DFT results

Y3CuAl3Ge2 (P-62m) by PBEsol → bulk modulus 90 GPa
stannite-type CuMn₂InSe₄, Fe_Mn defect, 1 in 8 by mBEEF → theoretical widest gap near the Fermi level 0.728 eV, theoretical gap between filled and empty levels 0.728 eV
In5GaSb6 (C2) by MACE-MPA-0 (machine-learned potential) → elastic Debye temperature 189.2 K
Co₂Pt₂Cu₃ (C2/m) by PBEsol (remark: without LO-TO splitting) → highest zone-center phonon frequency 260 cm-1